Simulation summary

| Formula | Symmetry | Functional | Mean Bader basin volume (Sc) [Å³] | Mean Bader basin volume (Pd) [Å³] | Mean Bader basin volume (Te) [Å³] | Mean Bader basin volume (Se) [Å³] |
|---|---|---|---|---|---|---|
| Sc7Pd2TeSe | Imm2 | r²SCAN | 14.1 | 36.2 | 36.8 | 29.7 |